DFT results

compound, case, theory, remark, result
"N(CH3)2(ads) → CH3NCH2(ads) + H(ads) on NiSi(010) (Ni/Si termination, b < a < c)", -, harmonic transition-state theory on r2SCAN+rVV10//rev-vdW-DF2, "the same calculation in rev-vdW-DF2 missed its lab check on barriers; the barrier may be too low, as DFT didn't follow the whole path", "log10 of the forward rate coefficient in s⁻¹ at 200 °C 7.0; log10 of the forward rate coefficient in s⁻¹ at 300 °C 8.1; log10 of the forward rate coefficient in s⁻¹ at 400 °C 8.8; log10(k_rev/s⁻¹) at 300 °C, per site at unit coverages 1.5"
reaction Cu(CF2C(O)CHC(CF3)O)(hfac)* → Cu(hfac)* + CF2C(O)CHC(CF3)O* on Al/Cu-terminated η2-CuAl(001) (axes b < c < a), hfac: hexafluoroacetylacetonate, r2SCAN+rVV10//rev-vdW-DF2, "the same calculation in rev-vdW-DF2 missed its lab check; the barrier may be too low, as DFT didn't follow the whole path", "ETS − EIS, with the adsorbed reactant as initial state 0.19 eV"